First-principles data

Crystal, Case, Method, Remark, CTL (+6/+2) relative to the m-HfO2 VBM [eV]
O vacancy with 2 N in place of 2 O beside it near the interface of monoclinic HfO2(001) on amorphous SiO2, 0.2 Å into the monoclinic HfO2 from interface 1, TASK, one site in one model; involves a charge at which two N have bonded as N2 or its anion; the defect moves or rebonds away from this site; includes a wider rearrangement of the stack; its depth differs with its charge; the same calculation in HSE06 missed its lab check, 2.28